* Cs3Y3PuSe8 in R-3m: r2SCAN+rVV10 electric field gradient V<sub>zz</sub> at Cs -12.8 ×10²¹ V/m², (V<sub>xx</sub> − V<sub>yy</sub>)/V<sub>zz</sub> at the Cs site 0.45, Cs quadrupolar coupling constant C<sub>Q</sub> (absolute value) 1.06 MHz, highest Cs NQR frequency 0.223 MHz, electric field gradient V<sub>zz</sub> at Y 1.90 ×10²¹ V/m², (V<sub>xx</sub> − V<sub>yy</sub>)/V<sub>zz</sub> at the Y site 0.19
* Cu2AuBr8 in C2/m: r2SCAN+U+rVV10 electric field gradient V<sub>zz</sub> at Cu -10.2 ×10²¹ V/m², (V<sub>xx</sub> − V<sub>yy</sub>)/V<sub>zz</sub> at the Cu site 0.66, Cu quadrupolar coupling constant C<sub>Q</sub> (absolute value) 54.2 MHz, highest Cu NQR frequency 29.0 MHz
* Sr3RhAg2 in Pnma: r2SCAN electric field gradient V<sub>zz</sub> at Rh 4.96 ×10²¹ V/m², (V<sub>xx</sub> − V<sub>yy</sub>)/V<sub>zz</sub> at the Rh site 0.36
* LuH3 in P-3c1: r2SCAN electric field gradient V<sub>zz</sub> at Lu 8.86 ×10²¹ V/m², (V<sub>xx</sub> − V<sub>yy</sub>)/V<sub>zz</sub> at the Lu site 0.23, Lu quadrupolar coupling constant C<sub>Q</sub> (absolute value) 748 MHz, highest Lu NQR frequency 159 MHz
* SrLaMo<sub>2</sub>O<sub>8</sub> in I-4, tetragonal: r2SCAN+U electric field gradient V<sub>zz</sub> at Sr -3.91 ×10²¹ V/m², (V<sub>xx</sub> − V<sub>yy</sub>)/V<sub>zz</sub> at the Sr site 0.00, Sr quadrupolar coupling constant C<sub>Q</sub> (absolute value) 28.8 MHz, highest Sr NQR frequency 4.80 MHz, electric field gradient V<sub>zz</sub> at La 4.64 ×10²¹ V/m², (V<sub>xx</sub> − V<sub>yy</sub>)/V<sub>zz</sub> at the La site 0.00
* CoRh<sub>3</sub>Ir<sub>4</sub> in C2/m, monoclinic: r2SCAN electric field gradient V<sub>zz</sub> at Co -4.39 ×10²¹ V/m², (V<sub>xx</sub> − V<sub>yy</sub>)/V<sub>zz</sub> at the Co site 0.50, Co quadrupolar coupling constant C<sub>Q</sub> (absolute value) 44.6 MHz, highest Co NQR frequency 9.30 MHz
* Ag2CuTaS4 in Pmn21: r2SCAN electric field gradient V<sub>zz</sub> at Ta -5.18 ×10²¹ V/m², (V<sub>xx</sub> − V<sub>yy</sub>)/V<sub>zz</sub> at the Ta site 0.99, Ta quadrupolar coupling constant C<sub>Q</sub> (absolute value) 397 MHz, highest Ta NQR frequency 76.2 MHz
* NaNpCl5 in C2/c: r2SCAN+U electric field gradient V<sub>zz</sub> at Na -0.48 ×10²¹ V/m², (V<sub>xx</sub> − V<sub>yy</sub>)/V<sub>zz</sub> at the Na site 0.58, Na quadrupolar coupling constant C<sub>Q</sub> (absolute value) 1.20 MHz, highest Na NQR frequency 0.630 MHz
* Sc2ZnSn in P4/mmm: r2SCAN electric field gradient V<sub>zz</sub> at Sc -1.41 ×10²¹ V/m², (V<sub>xx</sub> − V<sub>yy</sub>)/V<sub>zz</sub> at the Sc site 0.65, Sc quadrupolar coupling constant C<sub>Q</sub> (absolute value) 7.52 MHz, highest Sc NQR frequency 1.54 MHz, electric field gradient V<sub>zz</sub> at Zn -5.69 ×10²¹ V/m², (V<sub>xx</sub> − V<sub>yy</sub>)/V<sub>zz</sub> at the Zn site 0.00
* CrNiPt<sub>2</sub> in P4/mmm, tetragonal: r2SCAN electric field gradient V<sub>zz</sub> at Cr 0.48 ×10²¹ V/m², (V<sub>xx</sub> − V<sub>yy</sub>)/V<sub>zz</sub> at the Cr site 0.00, Cr quadrupolar coupling constant C<sub>Q</sub> (absolute value) 1.74 MHz, highest Cr NQR frequency 0.870 MHz, electric field gradient V<sub>zz</sub> at Ni 2.65 ×10²¹ V/m², (V<sub>xx</sub> − V<sub>yy</sub>)/V<sub>zz</sub> at the Ni site 0.00
* Y<sub>2</sub>NpN<sub>4</sub> in Pbam, orthorhombic: r2SCAN electric field gradient V<sub>zz</sub> at Y -5.51 ×10²¹ V/m², (V<sub>xx</sub> − V<sub>yy</sub>)/V<sub>zz</sub> at the Y site 0.08
* CrMn<sub>2</sub> in P-3m1, trigonal: r2SCAN electric field gradient V<sub>zz</sub> at Cr 0.12 ×10²¹ V/m², (V<sub>xx</sub> − V<sub>yy</sub>)/V<sub>zz</sub> at the Cr site 0.00, Cr quadrupolar coupling constant C<sub>Q</sub> (absolute value) 0.423 MHz, highest Cr NQR frequency 0.212 MHz, electric field gradient V<sub>zz</sub> at Mn -0.24 ×10²¹ V/m², (V<sub>xx</sub> − V<sub>yy</sub>)/V<sub>zz</sub> at the Mn site 0.00
* FrRbO<sub>2</sub> in C2/c, monoclinic: r2SCAN+rVV10 electric field gradient V<sub>zz</sub> at Fr 31.0 ×10²¹ V/m², (V<sub>xx</sub> − V<sub>yy</sub>)/V<sub>zz</sub> at the Fr site 0.86, electric field gradient V<sub>zz</sub> at Rb 9.07 ×10²¹ V/m², (V<sub>xx</sub> − V<sub>yy</sub>)/V<sub>zz</sub> at the Rb site 0.95, Rb quadrupolar coupling constant C<sub>Q</sub> (absolute value) 29.3 MHz, highest Rb NQR frequency 16.7 MHz
* (NH4)2HPO3·H2O in P21/c: r2SCAN+rVV10 electric field gradient V<sub>zz</sub> at P 0.44 ×10²¹ V/m², (V<sub>xx</sub> − V<sub>yy</sub>)/V<sub>zz</sub> at the P site 0.86
* NpNiSn in Pnma: r2SCAN electric field gradient V<sub>zz</sub> at Ni 1.59 ×10²¹ V/m², (V<sub>xx</sub> − V<sub>yy</sub>)/V<sub>zz</sub> at the Ni site 0.92, Ni quadrupolar coupling constant C<sub>Q</sub> (absolute value) 6.22 MHz, highest Ni NQR frequency 3.53 MHz, electric field gradient V<sub>zz</sub> at Sn -3.79 ×10²¹ V/m², (V<sub>xx</sub> − V<sub>yy</sub>)/V<sub>zz</sub> at the Sn site 0.61
* NaAgBe2F6 in C2/c: r2SCAN electric field gradient V<sub>zz</sub> at Be -0.37 ×10²¹ V/m², (V<sub>xx</sub> − V<sub>yy</sub>)/V<sub>zz</sub> at the Be site 0.61, Be quadrupolar coupling constant C<sub>Q</sub> (absolute value) 0.479 MHz, highest Be NQR frequency 0.254 MHz
* AgBiSBr<sub>2</sub> in Cmcm, orthorhombic: r2SCAN+rVV10 electric field gradient V<sub>zz</sub> at S -7.94 ×10²¹ V/m², (V<sub>xx</sub> − V<sub>yy</sub>)/V<sub>zz</sub> at the S site 0.43, S quadrupolar coupling constant C<sub>Q</sub> (absolute value) 13.3 MHz, highest S NQR frequency 6.87 MHz, electric field gradient V<sub>zz</sub> at Br 11.8 ×10²¹ V/m², (V<sub>xx</sub> − V<sub>yy</sub>)/V<sub>zz</sub> at the Br site 0.54
* Y2Co2Al in Cmmm: r2SCAN electric field gradient V<sub>zz</sub> at Al -2.07 ×10²¹ V/m², (V<sub>xx</sub> − V<sub>yy</sub>)/V<sub>zz</sub> at the Al site 0.33, Al quadrupolar coupling constant C<sub>Q</sub> (absolute value) 7.33 MHz, highest Al NQR frequency 2.15 MHz
* Li<sub>2</sub>AlH<sub>5</sub> in Cmcm, orthorhombic: r2SCAN electric field gradient V<sub>zz</sub> at Li 0.054 ×10²¹ V/m², (V<sub>xx</sub> − V<sub>yy</sub>)/V<sub>zz</sub> at the Li site 0.05, Li quadrupolar coupling constant C<sub>Q</sub> (absolute value) 0.052 MHz, highest Li NQR frequency 0.026 MHz, electric field gradient V<sub>zz</sub> at Al 2.34 ×10²¹ V/m², (V<sub>xx</sub> − V<sub>yy</sub>)/V<sub>zz</sub> at the Al site 0.34
* YPt<sub>2</sub>Ge<sub>2</sub> in C2/m, monoclinic: r2SCAN electric field gradient V<sub>zz</sub> at Y -6.67 ×10²¹ V/m², (V<sub>xx</sub> − V<sub>yy</sub>)/V<sub>zz</sub> at the Y site 0.87, electric field gradient V<sub>zz</sub> at Ge 6.94 ×10²¹ V/m², (V<sub>xx</sub> − V<sub>yy</sub>)/V<sub>zz</sub> at the Ge site 0.64, Ge quadrupolar coupling constant C<sub>Q</sub> (absolute value) 32.9 MHz, highest Ge NQR frequency 5.29 MHz
* BaSrYSbO6 in F-43m: r2SCAN electric field gradient V<sub>zz</sub> at Ba 0.00 ×10²¹ V/m², electric field gradient V<sub>zz</sub> at Sr 0.00 ×10²¹ V/m², electric field gradient V<sub>zz</sub> at Y 0.00 ×10²¹ V/m², electric field gradient V<sub>zz</sub> at Sb 0.00 ×10²¹ V/m², electric field gradient V<sub>zz</sub> at O 5.89 ×10²¹ V/m², (V<sub>xx</sub> − V<sub>yy</sub>)/V<sub>zz</sub> at the O site 0.24
* Y<sub>8</sub>GaAl<sub>2</sub> in C2/m, monoclinic: r2SCAN electric field gradient V<sub>zz</sub> at Al 1.17 ×10²¹ V/m², (V<sub>xx</sub> − V<sub>yy</sub>)/V<sub>zz</sub> at the Al site 0.58, Al quadrupolar coupling constant C<sub>Q</sub> (absolute value) 4.16 MHz, highest Al NQR frequency 1.18 MHz
* La<sub>2</sub>Ge<sub>2</sub>Te in R-3m, rhombohedral: r2SCAN+rVV10 electric field gradient V<sub>zz</sub> at La -1.41 ×10²¹ V/m², (V<sub>xx</sub> − V<sub>yy</sub>)/V<sub>zz</sub> at the La site 0.05, La quadrupolar coupling constant C<sub>Q</sub> (absolute value) 7.02 MHz, highest La NQR frequency 1.50 MHz, electric field gradient V<sub>zz</sub> at Ge -11.2 ×10²¹ V/m², (V<sub>xx</sub> − V<sub>yy</sub>)/V<sub>zz</sub> at the Ge site 0.01
* CsSc<sub>2</sub>Br<sub>6</sub> in C2/m, monoclinic: r2SCAN+rVV10 electric field gradient V<sub>zz</sub> at Cs -7.60 ×10²¹ V/m², (V<sub>xx</sub> − V<sub>yy</sub>)/V<sub>zz</sub> at the Cs site 0.18, Cs quadrupolar coupling constant C<sub>Q</sub> (absolute value) 0.631 MHz, highest Cs NQR frequency 0.135 MHz, electric field gradient V<sub>zz</sub> at Sc 2.14 ×10²¹ V/m², (V<sub>xx</sub> − V<sub>yy</sub>)/V<sub>zz</sub> at the Sc site 0.31